Simulation summary

r2SCAN+rVV10 predicts that a surface N atom (bonded to 3 Al, and to Mo of the adsorbate; level with the adsorbate-free surface's top heavy atom) beside reacted MoF6 (split into F4Mo (on Al and N) and 2 × F (on Al)) on bare AlN (10-10) substrate (coverage 1.08 per nm²) (remark: other products may be lower) has a smallest bond length d(N–Al) of 1.90 Å, a longest N-Al bond distance of 2.01 Å and an interatomic distance of the N-Mo bond (substrate to adsorbate) of 1.94 Å.